rev-vdW-DF2 predicts that the band of the Si-F stretch of F bonded to Si (8 modes per cell) on fluorine-terminated silicon (100)-(2×1) with one fluorine atom at each end of every dimer (1.2 nm² per periodic cell) (remark: not checked against measurements) has an IR intensity per cell from the dynamic dipole normal to the surface of 260 km/mol. PBEsol predicts that the band of the Si-N stretch of NH2 bonded to Si (mixed with the motion of the slab's own bonds; one mode per cell) at the reacting site after the step N-MoF5* + NH3 → N-MoF4(NH2)* + HF (earlier: MoF6 binds at N-H and loses F as HF; one surface proton had also moved) on β-Si₃N₄(0001) functionalized with NH₂ at 6.0/nm² and NH at 6.0/nm² (1.5 nm² per periodic cell) (remark: not checked against measurements; the product may have lower forms; less sure, as it couples to atoms that were held) has an IR intensity per cell from the dynamic dipole normal to the surface of 16 km/mol. r2SCAN+rVV10 gives the band of the umbrella of CH3 bonded to O (3 modes per cell) at the reacting site after the step O-H* + Hf(OMe)4 → O-Hf(OMe)3* + MeOH on hydroxylated α-cristobalite SiO₂(101) (single silanols, 4.9 OH/nm²) (1.6 nm² per periodic cell) (remark: not checked against measurements; the product may have lower forms) an IR intensity per cell from the dynamic dipole normal to the surface of 1.2 km/mol.